First-principles data

Compound, Space group, System, Method, Minimum T with no imaginary phonon modes (SCPH + r²SCAN-corrected MLIP) [K], Anharmonicity score at 800 K for classical nuclei from SCPH with an r²SCAN-corrected ML potential
Cr2ZrTe4, P21/m, temperature: 800, "self-consistent phonons (a learned potential corrected by r2SCAN+rVV10, on DFT's structure as the potential relaxed it when warm)", 0.0, 0.36